r2SCAN run on β-bismuth niobate finished: average Bader volume of Bi = 18.2 Å3, average Bader volume of Nb = 9.2 Å3, average Bader volume of O = 13.8 Å3
r2SCAN+rVV10 run on bismuth diselenide [C2/m] finished: electron effective mass m* = 0.21 m_0